Crystal; Case; Theory; Remark; Result
NH2NH adsorbed on Ru(0001) precovered with 3.1 Me-amd per nm²; 1.59 nm² cell, Me-amd: N,N'-dimethylacetamidinate; optB88-vdW//rev-vdW-DF2; the same calculation in rev-vdW-DF2 missed its lab check on clean surfaces; ΔE_form (ref. NH3(g) and H2(g)) 0.93 eV
H interstitial in amorphous In-Al-Zn-O (In:Al:Zn = 3:1:2); mean across sites, E_F at CBM, reservoir ½H2; DD-PBE0; "a learned potential made the glass; not checked against measurements"; "E_f (q = +1) -0.34 eV; E_form at charge -1 (only hydride sites included at charge -1) 0.70 eV"
CH3O on N(CH3)2-precovered Mo(110) (4.5 N(CH3)2/nm²); simulation cell of 1.12 nm² in the surface plane; r²SCAN+rVV10//rev-vdW-DF2; "the same calculation in rev-vdW-DF2 missed its lab check on clean surfaces; the layer rearranges into a higher form than its reference, and a lower one may exist"; "formation energy referenced to gas-phase CH4, H2O and H2 -0.12 eV; adsorption energy penalty vs. the clean surface (positive = weaker binding) 0.45 eV"
atomic O coadsorbed with a pre-existing Si adlayer (16.9 atoms nm⁻²) on Si-terminated tetragonal WSi2(112); simulation cell of 1.24 nm² in the surface plane; rev-vdW-DF2; "this method missed its lab check on clean surfaces; the surface itself rearranges; the layer rearranges into a lower form than its reference; the layer has a lower arrangement that the search missed"; ΔE_form (ref. H2O(g) and H2(g)) -1.62 eV
SiH3 adsorbed on Si-terminated HfSi(210) (axes b < c < a); -; rev-vdW-DF2; this method missed its lab check; ΔE_form (ref. SiH4(g) and H2(g)) -1.01 eV
Ga interstitial near the amorphous Al2O3/amorphous InGaZn4O7 interface; 6.7 Å into the amorphous InGaZn4O7 from interface 2, bonded to 5 O at charge +3, Fermi level at the VBM of amorphous InGaZn4O7, against α-Ga; r²SCAN; "one site in one model; includes a wider rearrangement of the stack; the defect moves or rebonds away from this site; not converged with the cell's size; not checked against measurements"; E_f (q = +3) -6.14 eV
CH3O adsorbed on (211)-oriented iridium after prior adsorption of 1.6 C₅H₅ groups per nm²; simulation cell of 1.82 nm² in the surface plane; r²SCAN+rVV10//rev-vdW-DF2; the same calculation in rev-vdW-DF2 missed its lab check on clean surfaces; formation energy referenced to gas-phase CH4, H2O and H2 0.35 eV
O interstitial close to the Si(001)/SiO2 interface; 0.4 Å from interface 1 into the Si, 2×Si bonds at Q = +2, 2×Si bonds at Q = -2, E_F at Si valence-band top, chemical potential from the isolated O2 molecule; r²SCAN; "one site in one model; includes a wider rearrangement of the stack; its rebonding leaves an atom further out short of a bond; not checked against measurements"; "E_f (q = -1) -1.04 eV; E_f (q = -2) 0.01 eV"
Cu(P(CH3)3)Cp adsorbed on Al/Cu-terminated θ-CuAl2(101); -; rev-vdW-DF2; "this method missed its lab check; a bond is so stretched that an adsorbate may be little more than its pieces; some starts fell apart, so it may be short-lived"; "formation energy (against Cu(P(CH3)3)Cp(g)) -1.72 eV; formation energy referenced to solid Cu and gas-phase CH4, PH3 and H2 5.98 eV"
interstitial H near the interface of SiO2 on Ge(001); 4.2 Å into the Ge from interface 2, bonded to 2 Ge at charge +1, bonded to 1 Ge at charge -1, Fermi level at the VBM of Ge, against H2 molecules; HSE06; "one site in one model; not checked against measurements"; E_f (q = 0) 1.44 eV
OH on CH2CHCH2-precovered Rh(211) (2.8 CH2CHCH2/nm²); simulation cell of 1.07 nm² in the surface plane; rev-vdW-DF2; this method missed its lab check on clean surfaces; "ΔE_form (ref. H2O(g) and H2(g)) -0.25 eV; adsorption energy penalty vs. the clean surface (positive = weaker binding) 0.33 eV"
near-interfacial H_i defect in the a-HfO2/single-layer WSe2 heterostructure; 0.4 Å into the monolayer WSe2 from interface 2, bonded to 1 O at charge +1, bonded to 2 Hf at charge -1, Fermi level at the VBM of monolayer WSe2, against H2 molecules; r²SCAN+rVV10; "one site in one model; its depth differs with its charge; not checked against measurements"; E_f (q = -1) 1.87 eV
C interstitial near the nitrided SiO2/4H-SiC interface on the polar faces; 0.4 Å into the 4H-SiC from interface 1, the Si face, (0001), of 4H-SiC against nitrided SiO2, bonded to 4 Si at charge +2, bonded to 4 Si at charge -2, Fermi level at the VBM of 4H-SiC, against graphite; HSE06; "one site in one model; the defect moves or rebonds away from this site; a charge may be bound only by the small cell; its depth differs with its charge; not checked against measurements"; E_f (q = +2) 3.05 eV
O interstitial near the amorphous ZrO2/amorphous Al2O3 interface; 0.2 Å into the amorphous Al2O3 from interface 2, bonded to 1 Al + 1 O + 2 Zr at charge 0, bonded to 2 Al + 1 Zr at charge -2, Fermi level at the VBM of amorphous ZrO2, against O2 molecules; r²SCAN; "one site in one model; not checked against measurements"; "E_f (q = 0) 0.61 eV; E_f (q = -1) 2.05 eV"
atomic H adsorbed on Si-terminated MnP-type RhSi(011) (axes b < a < c) precovered with 15.2 H per nm²; simulation cell of 1.58 nm² in the surface plane; r²SCAN+rVV10//rev-vdW-DF2; the same calculation in rev-vdW-DF2 missed its lab check on clean surfaces; "ΔE_form, H2(g) reference 0.01 eV; adsorption energy penalty vs. the clean surface (positive = weaker binding) 0.39 eV"
CH2OH adsorbed on Al/Ru-terminated RuAl(110); -; rev-vdW-DF2; this method missed its lab check; formation energy referenced to gas-phase CH4, H2O and H2 0.89 eV
an N vacancy near the interface of SiO2 on the polar faces of Al0.25Ga0.75N; 3.9 Å into the Al0.25Ga0.75N from interface 1, the metal face, (0001), of Al0.25Ga0.75N against SiO2, at a site bonded to 2 Al + 2 Ga, Fermi level at the VBM of Al0.25Ga0.75N, against N2 molecules; HSE06; "one site in one model; includes a wider rearrangement of the stack; not converged with the cell's size; an unsure charge correction; not checked against measurements"; E_f (q = +3) 0.34 eV
V_Si near the Al2O3/4H-SiC(0001) interface; 0.8 Å into the 4H-SiC from interface 1, the Si face, (0001), of 4H-SiC against Al2O3, at a site bonded to 3 C + 1 O, Fermi level at the VBM of 4H-SiC, against Si; HSE06; "one site in one model; the defect moves or rebonds away from this site; not checked against measurements"; "E_f (q = +2) 3.90 eV; E_f (q = +1) 5.84 eV"
Zn_Si near the a-SiO2/a-InGaZnO4 interface; 1.0 Å into the amorphous SiO2 from interface 1, at a site bonded to 4 O, Fermi level at the VBM of amorphous InGaZnO4, against hcp Zn and Si; HISS; "one site in one model; includes a wider rearrangement of the stack; not converged with the cell's size; a hybrid's energy for a metal is a doubtful reference; not checked against measurements"; "E_f (q = +2) 4.85 eV; E_f (q = +1) 6.33 eV"
interstitial O near the interface of orthorhombic Hf0.5Zr0.5O2(100) on amorphous Al2O3; 0.6 Å into the orthorhombic Hf0.5Zr0.5O2 from interface 1, bonded to 1 Hf + 1 O + 1 Zr at charge 0, bonded to 2 Al + 1 Hf + 1 Zr at charge -2, Fermi level at the VBM of orthorhombic Hf0.5Zr0.5O2, against O2 molecules; r²SCAN; "one site in one model; the defect moves or rebonds away from this site; not checked against measurements"; E_f (q = -1) 3.00 eV
atomic Si adsorbed on Si-terminated Mo3Si(110) precovered with 8.9 C per nm²; simulation cell of 1.35 nm² in the surface plane; RPBE//rev-vdW-DF2; "the same calculation in rev-vdW-DF2 missed its lab check on clean surfaces; the surface itself rearranges; the layer rearranges into a higher form than its reference, and a lower one may exist; an adsorbed atom has sunk below the surface; an adsorbed state may be short-lived; may include a further rebuilding of the surface"; "ΔE_form (ref. SiH4(g) and H2(g)) 0.62 eV; adsorption energy penalty vs. the clean surface (positive = weaker binding) 0.92 eV"
Al(Me-amd)Cl adsorbed on Al-terminated Ni2Al3(10-11); Me-amd: N,N'-dimethylacetamidinate; RPBE//rev-vdW-DF2; the same calculation in rev-vdW-DF2 missed its lab check; formation energy with Al(s), CH4(g), NH3(g), HCl(g) and H2(g) as reference species 2.34 eV
near-interface Ge vacancy in GeO2/Ge(001); interface 1, 7.9 Å deep in Ge, site with Ge coordination number 4, μ_e at the VBM of Ge, Ge as the atomic reservoir; r²SCAN; "one site in one model; not converged with the cell's size; not checked against measurements"; "E_f (q = +1) 3.32 eV; E_f (q = -1) 2.74 eV; E_f (q = -2) 2.75 eV; E_f (q = -3) 3.27 eV"
Y on Al's site near the interface of amorphous Al2O3 on amorphous InGaZnO4; 0.5 Å into the amorphous InGaZnO4 from interface 2, at a site bonded to 4 O, Fermi level at the VBM of amorphous InGaZnO4, against hcp Y and fcc Al; r²SCAN; "one site in one model; includes a wider rearrangement of the stack; not converged with the cell's size; not checked against measurements"; E_f (q = 0) 0.10 eV